Computed values

[PET-OMAD-S (machine-learned potential)] monoclinic RbNa2Sc3Se6 (Cm) (remark: without LO-TO splitting): highest Γ-point phonon frequency = 281 cm⁻¹
[GGA-PBEsol] BaCdSe2O6 (R-3) (remark: without LO-TO splitting): highest Γ-point phonon frequency = 769 cm⁻¹